formula; symmetry; system; method; remark; result
the aqueous cleavage of the Si-O bond of Si(OH)2F-OSi(OH)3 (a cluster model of SiO2) by H3PO4; -; 6 further explicit waters, etchant at 1 mol/L, an alternative to the lowest path found, associative path; r2SCAN-D4/SMD//B3LYP-D4; this method missed its lab check; activation free energy at 25 °C (largest rise from the reactants or any earlier minimum) 52.8 kJ/mol
amorphous SiO2 with an orthorhombic Hf0.5Zr0.5O2(100) overlayer; -; "Hf atom (bonded to 1 N at 2.00 Å and 5 O at 2.00 to 2.31 Å; bonded to the added N; 0.6 Å into the orthorhombic Hf0.5Zr0.5O2 from the interface) at an O vacancy with added N (charge -1; 0.8 Å into the orthorhombic Hf0.5Zr0.5O2 from the interface) in a stack"; HSE06 ΔSCF; "atoms' shifts narrowly missed their lab check; one small model of the interface; the alloy is an ordered stand-in; the frozen core made Hf's shifts 21% too large in test molecules"; ΔEB(Hf 4f) relative to the mean defect-free o-Hf0.5Zr0.5O2 line -0.73 eV
pristine nickel (111) substrate; -; "surface Ni atom (bonded to 9 Ni, and to O of the adsorbate; level with the adsorbate-free surface's top heavy atom; one of 3 alike) beside reacted MoO2Cl2 (split into ClMoO2 (on Ni) and Cl (on Ni)), surface coverage 1.20 nm⁻²"; r2SCAN+rVV10; other products may be lower; "Ni-Ni bond length (min) 2.42 Å; upper end of the Ni–Ni bond-length range 2.60 Å; d(Ni–O_ads) 2.03 Å"
alpha-quartz SiO2; -; aluminum at the silicon position paired with hydrogen in an interstitial position (Al_Si–H_i), spin-polarized, total moment 1 μB at charge state +1 and 0 μB at charge state 0; HSE06; such energies were too low in their lab check; "Eem for electron capture at q = +1 (vertical, if radiative) 6.39 eV; vertical hole photoionization energy of the defect in charge state +1 1.44 eV"
NiAl; Pm-3m; atomic F adsorbate on the (110)-oriented surface, (5 4 -1) vicinal slab, no reconstruction, steps ∥ [1-11], terraces 10.5 Å across, 1 F/9.9 Å of step, mid-terrace adsorption with 2-fold bonding to terrace Al; PBEsol; not checked against measurements; ΔE vs. lowest-energy terrace site 0.00 eV
W_Cu at the Al-terminated θ-CuAl2(001)/N-terminated WC-type TaN(0001) coincidence interface; -; solute occupying an Cu site 2.5 Å from the interface plane, one per 1.08 nm², surface cells matched 3:15, rotated by 15°, TaN strained 0.1% and -3.7%; r2SCAN; "not checked against measurements; an idealized interface, with no sites tried inside the TaN"; E_seg relative to a substitutional site in bulk CuAl2 (negative if bound) -0.66 eV
amorphous indium gallium zinc oxide with an atomic ratio of In:Ga:Zn = 2:1:3; -; "O atom (bonded to 2 In and 2 Ga; 2.37 Å from the defect) at interstitial H (charge -1; as H on metal; nearest metals Zn at 1.7 Å, Ga at 1.8 Å, In at 2.6 Å, Ga at 3.0 Å and Zn at 3.0 Å)"; r2SCAN; "not checked against measurements; a learned potential made the glass; usually not the lowest form at this charge; without the cell's charged background, about 0.2 eV higher per unit of positive charge; with the core hole its sign may differ"; "initial-state O 1s core-level binding energy shift relative to the O average in the defect-free film 0.37 eV; ΔEB(O 1s, initial state) with respect to the same site in the defect-free cell -0.28 eV"
MgZn7Se8; F-43m; W on Zn's site, an ordered alloy, on the 4b site with 4 Se neighbours at a mean 2.47 Å; r2SCAN with HSE06 band edges; such peaks were too low in GaN; PL peak position for radiative hole capture by the +1 charge state 1.00 eV
HfSiO4 glass; -; reaction Si-O + HCl → Si-Cl + H-O of one molecule with one Si-O bond, for cleavage of one typical Si–O bond of length 1.65 Å, Si center bound to 4 O, departing O bound to 1 Si and 2 Hf, angles at O of 95° and 127° to the bond; r2SCAN+rVV10; a learned potential made the glass; calculated band gap at Γ of the host cell before the molecule is added 4.76 eV
pristine (111) facet of Ag; -; ordered monolayer of the sulfonic acid C6H6O3S (R-SO3H → RSO3* + ½ H2, R = phenyl); rev-vdW-DF2; "not checked against measurements; a small difference, which magnifies errors"; "differential reaction energy per molecule from 3.47 to 3.97 molecules/nm² (negative = favorable) -1.8 eV; differential reaction energy per molecule from 3.97 to 4.63 molecules/nm² (negative = favorable) -1.7 eV"
In2O3 in the amorphous phase; -; "In atom (neighbours O at 2.13, 2.18, 2.22, 2.40 and 2.44 Å; H at 1.81 Å; nearest metal In at 3.05 Å; 1.81 Å from the defect) at interstitial H (charge -1; as H on metal; nearest metals In at 1.8 Å, In at 2.0 Å, In at 2.9 Å, In at 3.1 Å and In at 3.1 Å)"; r2SCAN ΔSCF; "not checked against measurements; a learned potential made the glass; usually not the lowest form at this charge; includes a lasting rearrangement of the glass; without the cell's charged background, about 0.2 eV higher per unit of positive charge"; XPS chemical shift ΔEb of the In 3d level relative to its mean in the defect-free film 0.17 eV
amorphous indium-gallium oxide (1:1 In:Ga); -; "O atom (bonded to 1 In and 2 Ga; to 2 In and 2 Ga without the defect; 2.54 Å from the defect) at an O vacancy holding two H (charge 0; as two H on metals; the missing O was bonded to 3 In and 1 Ga; nearest metals In at 1.9 Å, In at 2.1 Å, Ga at 2.4 Å, In at 2.5 Å and In at 3.9 Å)"; r2SCAN; "such values missed their lab check; a learned potential made the glass"; "C_Q(¹⁷O) -4.06 MHz; electric-field-gradient (EFG) asymmetry η 0.73"